Calculated properties

| formula | space group | system | method | remark | result |
|---|---|---|---|---|---|
| bare (111)-oriented rhodium surface | - | surface Rh atom (bonded to 9 Rh, and to Cl of the adsorbate; level with the adsorbate-free surface's top heavy atom; one of 6 alike) beside reacted MoOCl4 (split into Cl2MoO (on Rh) and 2 × Cl (on Rh)), coverage 1.01 per nm² | r²SCAN+rVV10 | other products may be lower | minimum bond distance r_min(Rh–Rh) 2.63 Å; maximum Rh–Rh bond length 2.74 Å; Rh–Cl bond length to the adsorbate 2.44 Å |
| O interstitial near the amorphous HfO₂/amorphous In₂O₃ interface | - | 2.9 Å into the amorphous In2O3 from interface 2, bonded to 1 Hf + 2 In at charge +1, bonded to 4 In at charge -2 | DFT-r2SCAN | one site in one model; the defect moves or rebonds away from this site; not converged with the cell's size; its depth differs with its charge; the same calculation in HSE06 missed its lab check | effective correlation energy U_eff at charge state -1 -0.96 eV |
| dissociation of Si₂Cl₆* into SiCl₂SiCl₃* and Cl* on the Si-terminated (112) surface of tetragonal MoSi₂ precovered with 16.9 Si/nm² | - | 1.24 nm² cell | rev-vdW-DF2 | this method missed its lab check on clean surfaces' barriers; the surface itself rearranges; the layer rearranges into a lower form than its reference; the layer has a lower arrangement that the search missed; counts from the reactant's rearranged layer; DFT didn't follow the whole path | forward activation barrier from the adsorbed reactant 0.22 eV |
| initially bare α-MoO3(010), after replacing 3.1 O per nm² by S | - | reaction O(surface) + 1/2 S2(g) → S(surface) + 1/2 O2(g), 1.29 nm² cell | HSE06//r²SCAN+rVV10 | not checked against measurements; the slab may be too thin | average ΔE of reaction over the coverage range from zero to the present coverage 1.61 eV |
| reaction Co(tmeda)Cl2* → Co(CH3N(CH3)CH2CHN(CH3)CH3)Cl2* + H* on Si-terminated CoSi2(111) precovered with 5.4 CH3 per nm² | - | 1.49 nm² cell, tmeda: tetramethylethylenediamine | harmonic transition-state theory on RPBE//rev-vdW-DF2 | the surface itself rearranges; any barrier to entering the layer is left out; only an estimate, as no saddle converged; may be too fast, as any rise to the separated fragments isn't counted | base-10 logarithm of the reaction probability per incident gas molecule at 300 °C, if not blocked by the layer -21.0 |
| CoCp(CO)2 adsorbed on Co/Si-terminated CoSi(100) precovered with 14.1 Si per nm² | - | 1.56 nm² cell | r²SCAN+rVV10//rev-vdW-DF2 | the same calculation in rev-vdW-DF2 missed its lab check on clean surfaces; the surface itself rearranges; the slab's lower magnetic state isn't used | adsorption energy (negative values indicate binding) -1.39 eV; adsorption energy penalty vs. the clean surface (positive = weaker binding) 1.11 eV |
| h-BN | P63/mmc | Al on B's site next to Be on B's site, at the measured lattice, charge 0, spin 1/2, about C1 symmetry, nucleus: N with 2 B at 1.41 Å and 1 Be at 1.55 Å, 2.55 Å from the atom with the most spin | r²SCAN on HSE06 geometries | in a test radical the isotropic part was over 25% off the all-electron value | ¹⁴N isotropic hyperfine coupling constant 9.42 MHz; ¹⁴N anisotropic hyperfine constant b (A∥ = a + 2b) 4.17 MHz |
| monoclinic HfO₂ | P2₁/c | Ba_Hf-V_O complex, charge -3, spin 1/2, on the O site with 3 Hf at a mean 2.08 Å, about C1 symmetry, nucleus: Hf with 6 O at 2.15 to 2.41 Å, with the most spin | PBEsol on HSE06 geometries | - | Voronoi spin population of the atom 0.333 electrons |
| bare (0001)-oriented titanium surface | - | O atom (bonded to 3 Ti of the surface) of reacted acetylacetone (enol) (split into C5H7O (on Ti), O (on Ti) and H (on Ti)), coverage 0.84 per nm² | RPBE ΔSCF on r²SCAN+rVV10 geometries | not checked against measurements; other products may be lower | core-level O 1s binding-energy shift (relative to O bonded to C in gaseous Hacac, after adding the adsorbate-free surface's work function) -2.61 eV |
| gaseous SnHEt | - | name: ethylhydridotin | G0W0@ωB97X-D3(BJ)//ωB97X-D3(BJ) | - | vertical ionization energy from occupied level 1 (counted from the HOMO, degenerate levels as one) 8.3 eV |
| hydroxylated wurtzite ZnO(0001) (5.6 bridging OH/nm²) | - | surface Zn atom (bonded to 4 O; 1.3 Å below the adsorbate-free surface's top heavy atom) beside the adsorbed product of the step O-H* + GaCl3 → O-GaCl2* + HCl, coverage 0.92 per nm² | r²SCAN ΔSCF on r²SCAN+rVV10 geometries | its lab check passed, but had no case like this; the slab has an unscreened polarization field; the slab's own field lowers the top's lines by roughly 0.2 eV against the substrate's; the product may have lower forms | ΔEB(Zn 2p3/2) relative to the substrate line 0.69 eV; Zn 2p3/2 initial-state shift vs. the substrate line 0.48 eV |
| quartz-type GeO₂ | - | Si_Ge-Si_Ge complex, charge 0, C1 symmetry, local vibrational mode: the 3rd highest of 16 | DFT-r2SCAN | may lie within the host's longitudinal optical band | proportion of the vibrational mode's kinetic energy carried by an O neighbour 1.63 Å away from the Si of the defect (greatest share of 3 such neighbours) 0.22; mode kinetic energy fraction on O at 1.62 Å from the defect Si atom (higher value of 2 such neighbors) 0.15; fraction of the mode's kinetic energy on the other of the two defect Si atoms 0.13; kinetic energy distribution (KED) fraction for the 2nd most contributing of 3 O atoms located 1.63 Å from the defect Si 0.12; KE(Si)/KE(mode) for one of the defect's two Si atoms 0.09; fraction of the mode's kinetic energy on an O atom 1.62 Å from the defect's Si (smaller fraction of 2 such atoms) 0.06 |
| wurtzite GaN | P6₃mc | Li_Ga-Mn_Ga complex, charge 0, spin 1, about Cs symmetry, nucleus: Ga with 4 N at 1.87 to 2.04 Å, 3.21 Å from the atom with the most spin, mean of 2 alike | PBEsol on HSE06 geometries | the isotropic part lacks core polarization | isotropic hyperfine parameter a(⁶⁹Ga) 23.7 MHz; ⁶⁹Ga anisotropic hyperfine parameter b (A∥ = a + 2b) 2.18 MHz |
| Co(CO)2 adsorbed on Al/Co-terminated CoAl(110) precovered with 5.5 AlCl per nm² | - | 0.91 nm² cell | rev-vdW-DF2 | the layer rearranges into a higher form than its reference, and a lower one may exist | closest Co(ads)–Al(surf) contact 2.41 Å; shortest Co_ads–Co_surf distance 2.55 Å; closest C(ads)–Co(surf) contact 1.86 Å; longest intra-adsorbate Co-C bond length 1.97 Å; longest intra-adsorbate C-O bond length 1.18 Å |
| amorphous In-Zn-O with In:Zn = 2:1 | - | O atom (bonded to 2 In and 2 Zn; 3.51 Å from the defect) at an O vacancy holding one H (charge -1; as H on metal; the missing O was bonded to 3 In and 1 Zn; nearest metals In at 1.9 Å, In at 2.1 Å, In at 2.6 Å, Zn at 2.7 Å and In at 2.9 Å) | DFT-r2SCAN | such values missed their lab check; a learned potential made the glass; it may ionize in a larger cell; metals trap two of the electrons, and in HSE06 such forms are almost never as stable as charge +1; the sign means little, as η is near 1 | oxygen-17 quadrupolar coupling C_Q 2.25 MHz; quadrupolar asymmetry parameter ηQ 0.90 |
| reaction of adsorbed N,N'-diisopropylacetamidinate with adsorbed HCOOH to give adsorbed N,N'-diisopropylacetamidine and adsorbed HCOO on Co(0001) | - | HiPr-amd: N,N'-diisopropylacetamidine, iPr-amd: N,N'-diisopropylacetamidinate | harmonic transition-state theory on RPBE//rev-vdW-DF2 | - | log10 of the forward rate coefficient in s⁻¹ per surface site at 200 °C, for unit coverages of the reactants 5.5; log10 of the forward rate coefficient in s⁻¹ per surface site at 300 °C, for unit coverages of the reactants 6.6; log10 of the forward rate coefficient in s⁻¹ per surface site at 400 °C, for unit coverages of the reactants 7.4; log10 kb (s⁻¹ per site, unit coverages) at 300 °C 7.9 |